Computed values

Formula  Symmetry  Case  Method  Remark  Result  observed
ScTe2  #71  +0.5% uniaxial strain along [010]  LDA  -  mean density of states in a window of roughly ±0.2 eV centred on EF 0.345 states/eV per atom  -
4H-Ge  P63/mmc  +3% shear strain between [0001] and [11-20]  GFN1-xTB (tight binding)  without LO-TO splitting  top zone-centre optical mode 232 cm^-1  unstrained Ge (diamond, Fd-3m): highest zone-centre phonon 300.7 cm⁻¹ (single crystal, 298 K, Raman scattering)
AuTaF6  #132  -  PBEsol  doubtful: the cell is unstable against strain in DFT  elastic modulus C11 49.59 GPa; elastic modulus C12 39.44 GPa; elastic modulus C13 31.93 GPa; elastic modulus C33 48.73 GPa; elastic modulus C44 -7.78 GPa  -
LaKSeTe  #160  -  PBEsol  -  atomic volume 34 Å^3/atom  -
BaNiPdP4  I-4m2  -0.5% uniaxial strain along [100]  r²SCAN+rVV10  -  atomic volume 19 Å^3/atom  -
HfTa2Pt2S10  #12  at 4.5 GPa  rev-vdW-DF2  -  mean density of states in a window of roughly ±0.4 eV centred on EF 0.289 states/eV per atom  -
NiPtIn3  P2/m  -  r2SCAN  -  E_f -0.4 eV/atom  -
C6H2B2Cl2Se4  P-1  -  mBEEF  -  theoretical minimum direct band gap 3.462 eV  -
Nb2WReS8  Pm  -  GFN1-xTB (tight binding)  -  mean density of states in a window of roughly ±0.4 eV centred on EF 0.446 states/eV per atom  -
In8N3As4Sb  P3m1  -  r2SCAN  -  a-axis lattice constant 4.050 Å; lattice parameter c 27.04 Å; density ρ 5.974 g/cm³; mean nearest-neighbour (NN) spacing 2.390 Å  -
Zr5Al2C3  R-3m  -  MS1  -  mean density of states in a window of roughly ±0.2 eV centred on EF 0.275 states/eV per atom  -
Pd2CuSn  Pmmn  -  PBEsol  -  atomic volume 15 Å^3/atom  -
Ta8Ni  #139  -  MACE-MPA-0 (machine-learned potential)  -  E_f 0.0 eV/atom  -
lithium monoboride (LiB)  #194  -  PBEsol  -  E_f -0.1 eV/atom  -
CrRhNi2  F222  -1.2% biaxial strain in the (001) plane  LAK  -  mean density of states in a window of roughly ±0.4 eV centred on EF 0.980 states/eV per atom; degree of spin polarisation around EF -26.50 %; largest local spin magnetic moment μ_spin 3.018 Bohr magnetons  -
PbGeS2  P4/mmm  -  PBEsol  -  bulk modulus B 65 GPa  -
Sr3MnN3  #176  -1% biaxial strain in the (0001) plane  PET-OMat-S (machine-learned potential)  -  energy difference ΔE with respect to the unstrained lattice 0.833 meV atom⁻¹; mean in-plane normal stress in the tension-positive convention -0.750 GPa  -
KBaHgSb  #216  -  TASK  -  median optical excitation energy 2.803 eV  -
Ni8Zr5Ti3  I4/mmm  -  PBEsol  -  mean density of states in a window of roughly ±0.4 eV centred on EF 1.138 states/eV per atom  -
TaCu3  #225  -  r2SCAN  -  density ρ 11.82 g/cm³; mean nearest-neighbour (NN) spacing 2.569 Å; a-axis lattice constant 5.933 Å; Ta-site bond length averaged over the 8 nearest neighbours 2.569 Å  -
cadmium metastannate (CdSnO3)  #148  at 10 GPa  vdW-DF2  -  effective mass of electrons 0.16 mₑ  -
Sb2Au2Sn  P3m1  -  PBEsol  -  E_f 0.0 eV/atom  -
Au3Cu  I4/mmm  -  MACE-MPA-0 (machine-learned potential)  -  GH 20.03 GPa; aggregate Young's modulus Y (VRH) 57.26 GPa; total energy with respect to the Pm-3m structure 2.20 meV atom⁻¹; Poisson's ratio from the Hill-averaged bulk and shear moduli 0.430  -
C4H8N2O2Se  #2  +0.5% biaxial strain in the (010) plane  HSE06+D3  -  a-axis lattice constant 5.926 Å; length of lattice vector b 7.113 Å; lattice parameter c 8.706 Å; density ρ 1.916 g/cm³; mean nearest-neighbour (NN) spacing 1.168 Å; minimum first-shell distance around Se 1.890 Å  -
Ru2Ir3Co  #38  -2% uniaxial strain along [100]  PBEsol  -  a-axis lattice constant 4.173 Å; length of lattice vector b 2.709 Å; lattice parameter c 13.96 Å; density ρ 17.63 g/cm³; mean nearest-neighbour (NN) spacing 2.584 Å; minimum first-shell distance around Ir 2.545 Å  -
LuNi2TaO6  #146  -  TASK  -  net magnetic moment μ 0.0 μB per atom  -
SrNiO2  Cmcm  -  PBEsol+DMFT  -  maximum PM-phase persistent d-shell moment 1.883 Bohr magnetons; max. d-shell μ_inst 1.919 Bohr magnetons  -
VPd3  Pm-3m  -  PBEsol+SOC  -  theoretical bandgap energy 0.0 eV  -
Ni5Ir  #123  -  PBEsol+DMFT  -  maximum PM-phase persistent d-shell moment 0.352 Bohr magnetons; max. d-shell μ_inst 1.053 Bohr magnetons; quasiparticle mass enhancement 2.118  -
Fr2AgBr6  #225  -  mBEEF  -  mean density of states in a window of roughly ±0.2 eV centred on EF 0.471 states/eV per atom  -
TiNb4  #87  -  optPBE-vdW  -  mean density of states in a window of roughly ±0.2 eV centred on EF 1.627 states/eV per atom  -
Tl4WO5  #79  -  PBEsol  without LO-TO splitting  top zone-centre optical mode 733 cm^-1  -